DFT results

OH-terminated m-HfO₂(001) (7.6 bridging OH nm⁻²), Hf atom (bonded to 4 Cl, and to 3 O of the surface) of intact adsorbed HfCl4, coverage 0.95 per nm² by r2SCAN+rVV10 (remark: partly dissociated, with a bond stretched by over 18%) => shortest Hf-Cl bond distance 2.36 Å, maximum Hf–Cl bond length 2.73 Å, closest Hf–O contact distance to the surface 2.05 Å, longest Hf–O bond length to the surface 2.47 Å, Δz above the uppermost heavy atom of the adsorbate-free surface 1.4 Å
the reaction Si3H8* → SiH3SiH2SiH2* + H* on Ni/Si-terminated NiSi(111) precovered with 1.3 iPr-amd per nm², 1.54 nm² cell, iPr-amd: N,N'-diisopropylacetamidinate by r2SCAN+rVV10//rev-vdW-DF2 (remark: the same calculation in rev-vdW-DF2 missed its lab check on clean surfaces' barriers; getting through the layer probably has a higher barrier; the top lies below the separated reactants or products) => transition-state energy relative to the separately adsorbed products 1.40 eV, transition-state energy relative to the gas-phase reactant -0.67 eV
alpha-Al₂O₃ [R3̄c], fluorine atom occupying an oxygen lattice site next to a zirconium atom occupying an aluminum lattice site (F_O–Zr_Al), charge -1, spin 1/2, about C1 symmetry, nucleus: O with 4 Al at 1.86 to 1.99 Å, 3.27 Å from the atom with the most spin by PBEsol on HSE06 geometries => ¹⁷O A_iso -23.4 MHz, anisotropic ¹⁷O hyperfine coupling constant b (A∥ = a + 2b) -2.28 MHz, ¹⁷O nuclear quadrupole coupling e²Qq/h 2.21 MHz, Voronoi spin population of the atom 0.025 electrons
LaF₃(0001) surface, ligand transfer F* + SiI4 → I* + SiFI3, which hands I to a top La atom (originally bonded to 9 F), 1.33 nm² cell by RPBE//r2SCAN+rVV10 (remark: not checked against measurements; other bonds change too) => energy of reaction between the separated reactants and the separated products -0.31 eV, reaction energy from the separated reactants to the adsorbed products, before desorption 0.04 eV, desorption energy (E_des) of the gas-phase product -0.34 eV